Computed values

gaseous V(O)Et3 (name: triethyloxovanadium) was studied in ωB97M-V//ωB97X-D3(BJ), where its C 2p share of the orbital emptied by vertical ionization equals 56 %, its V 3d share of the orbital emptied by vertical ionization equals 24 %, its H 1s share of the orbital emptied by vertical ionization equals 12 % and its root-mean-square radius of the orbital emptied by vertical ionization equals 1.5 Å.
gaseous Nb(tBu)F4 (name: (tert-butyl)tetrafluoroniobium) was studied in ωB97M-V//ωB97X-D3(BJ), where its C 2p share of the orbital emptied by vertical ionization equals 49 %, its Nb 4d share of the orbital emptied by vertical ionization equals 22 %, its H 1s share of the orbital emptied by vertical ionization equals 16 %, its F 2p share of the orbital emptied by vertical ionization equals 6 % and its root-mean-square radius of the orbital emptied by vertical ionization equals 1.9 Å.
gaseous BMe2(hfac) (name: (hexafluoroacetylacetonato)dimethylborane) was studied in ωB97M-V//ωB97X-D3(BJ), where its C 2p share of the orbital emptied by vertical ionization equals 55 %, its O 2p share of the orbital emptied by vertical ionization equals 31 %, its B 2p share of the orbital emptied by vertical ionization equals 5 % and its root-mean-square radius of the orbital emptied by vertical ionization equals 2.0 Å.
Within ωB97M-V//ωB97X-D3(BJ), gaseous LaPhCl2 (name: dichloro(phenyl)lanthanum) is found to have a C 2p share of the orbital emptied by vertical ionization of 64 %, a La 5d share of the orbital emptied by vertical ionization of 13 %, a C 2s share of the orbital emptied by vertical ionization of 9 %, a H 1s share of the orbital emptied by vertical ionization of 4 %, a share of the orbital emptied by vertical ionization that lies outside the free atoms' occupied shells of 4 % and a root-mean-square radius of the orbital emptied by vertical ionization of 1.7 Å.
gaseous MgCp2(OH2) (name: aquabis(cyclopentadienyl)magnesium) was studied in ωB97M-V//ωB97X-D3(BJ), where its C 2p share of the orbital emptied by vertical ionization equals 98 % and its root-mean-square radius of the orbital emptied by vertical ionization equals 2.6 Å.